Simulation summary

compound & symmetry & system & functional & remark & result \\
\hline
HfSiO4 & I41/amd & vacancy of Si, net spin 1 μB at charge -1 and 2 μB at charge -2, in a metastable form at charge -1 & HISS & may be a broken-symmetry spin state; one charge is never the lowest (negative U); the spin is unsure & mass-weighted displacement ΔQ between the charge states (-1/-2) 4.01 amu^½ Å; largest displacement of an atom between the charge states (-1/-2) 0.20 Å \\
vacant Si site near the SiO$_{2}$/4H-SiC interface, SiO$_{2}$ on both polar faces & - & 0.7 Å into the 4H-SiC from interface 1, the Si face, (0001), of 4H-SiC against SiO2, at a site bonded to 3 C + 1 O & HSE06 & one site in one model; the defect moves or rebonds away from this site; includes a wider rearrangement of the stack; not converged with the cell's size; this method missed its lab check; includes rebonding & mass-weighted displacement ΔQ between the charge states (0/-2) 22.8 amu^½ Å \\
beta-gallium oxide & - & C$_{O}$, 3-fold Ga-coordinated O site, mean distance 1.87 Å, total magnetic moment 0 μB for q = 0 and 1 μB for q = -1 & HSE06 & - & mass-weighted displacement ΔQ between the charge states (0/-1) 4.06 amu^½ Å; largest displacement of an atom between the charge states (0/-1) 0.62 Å \\
diamond cubic silicon & - & Au$_{Si}$, total magnetic moment 2 μB for q = +1 and 1 μB for q = 0 & r2SCAN & the spin is unsure & mass-weighted displacement ΔQ between the charge states (+1/0) 1.49 amu^½ Å; largest displacement of an atom between the charge states (+1/0) 0.09 Å \\
wurtzite aluminum nitride & P6$_{3}$mc, No. 186 & N$_{Al}$, net spin moment: 1 μB for charge -3, 0 μB for charge -4, metastable defect configuration for charge -3 & HSE06 & an unsure charge correction & mass-weighted displacement ΔQ between the charge states (-3/-4) 4.91 amu^½ Å; largest displacement of an atom between the charge states (-3/-4) 0.83 Å \\
zinc-blende SiGe & F-43m & N on Si's site, an ordered alloy, net spin 1 μB at charge 0 and 0 μB at charge -1, in a metastable form at charge -1 & r2SCAN & the same atoms are lower as another defect & mass-weighted displacement ΔQ between the charge states (0/-1) 0.62 amu^½ Å; largest displacement of an atom between the charge states (0/-1) 0.02 Å \\
CuAu-I ordered In$_{0.5}$Ga$_{0.5}$As & - & V$_{In}$, total magnetic moment 1 μB for q = 0 and 2 μB for q = -1 & DD-r2SCAN & - & mass-weighted displacement ΔQ between the charge states (0/-1) 4.88 amu^½ Å; largest displacement of an atom between the charge states (0/-1) 0.41 Å \\
H interstitial near the amorphous HfO$_{2}$/amorphous InGaZnO$_{4}$ interface & - & depth of 0.5 Å in amorphous HfO$_{2}$ from interface 1, 1 O neighbor(s) in charge state +1, 1 In and 1 Zn neighbor(s) in charge state -1 & HSE06 & one site in one model; one charge is only metastable; this method missed its lab check; includes rebonding & mass-weighted displacement ΔQ between the charge states (+1/-1) 10.5 amu^½ Å \\
4H-SiC & P63mc & vacancy of C next to a vacancy of C, on the hexagonal site of C and the quasi-cubic site of C, net spin 1 μB at charge +3 and 0 μB at charge +2 & HISS & the pair isn't bound at some charges & mass-weighted displacement ΔQ between the charge states (+3/+2) 4.22 amu^½ Å; largest displacement of an atom between the charge states (+3/+2) 0.66 Å \\
m-hafnium oxide & - & Br$_{O}$, 3-fold Hf-coordinated O site, mean distance 2.08 Å, total magnetic moment 1 μB for q = +2 and 0 μB for q = +1 & DD-r2SCAN & it has rearranged away from the named sites; one charge is never the lowest (negative U) & mass-weighted displacement ΔQ between the charge states (+2/+1) 4.29 amu^½ Å; largest displacement of an atom between the charge states (+2/+1) 0.31 Å \\
β-silicon nitride & - & Nb$_{Si}$, total magnetic moment 1 μB for q = -2 and 0 μB for q = -3 & HISS & one charge is never the lowest (negative U) & mass-weighted displacement ΔQ between the charge states (-2/-3) 5.79 amu^½ Å; largest displacement of an atom between the charge states (-2/-3) 0.79 Å \\
nitrogen vacancy (V_N) in the vicinity of the Al$_{2}$O$_{3}$/GaN(0001) interface & - & GaN side of interface 1, the Ga-face (0001) of GaN facing Al$_{2}$O$_{3}$, 1.5 Å in, 4 Ga neighbours & HSE06 & one site in one model; one charge is only metastable; not converged with the cell's size; this method missed its lab check; includes rebonding & mass-weighted displacement ΔQ between the charge states (-1/-3) 10.9 amu^½ Å \\
wurtzite gallium nitride & P6$_{3}$mc, No. 186 & N$_{Ga}$, total magnetic moment 1 μB for q = +3 and 0 μB for q = +2 & HSE06 & - & mass-weighted displacement ΔQ between the charge states (+3/+2) 1.93 amu^½ Å; largest displacement of an atom between the charge states (+3/+2) 0.17 Å \\
oxygen vacancy (V_O) close to the interface between amorphous HfO$_{2}$ and amorphous Al$_{2}$O$_{3}$ & - & interface 2, depth 0.5 Å into a-Al$_{2}$O$_{3}$, CN(Al) = 2, CN(Hf) = 1 & HSE06 & one site in one model; a nearby site is lower; a lower state of another sort isn't counted; not converged with the cell's size; a lower structure may be missing; this method missed its lab check; includes rebonding & mass-weighted displacement ΔQ between the charge states (+2/0) 12.3 amu^½ Å \\
α-quartz silica & - & nearest-neighbor V$_{Si}$–V$_{O}$ pair, total magnetic moment 1 μB for q = -1 and 0 μB for q = -2 & HISS & it has rearranged away from the named sites & mass-weighted displacement ΔQ between the charge states (-1/-2) 2.69 amu^½ Å; largest displacement of an atom between the charge states (-1/-2) 0.33 Å \\
bixbyite indium oxide & Ia$\bar{3}$, No. 206 & Ni$_{In}$, 6-fold O-coordinated In site, mean distance 2.18 Å, total magnetic moment 1 μB for q = 0 and 2 μB for q = -1 & HISS & - & mass-weighted displacement ΔQ between the charge states (0/-1) 2.53 amu^½ Å; largest displacement of an atom between the charge states (0/-1) 0.22 Å \\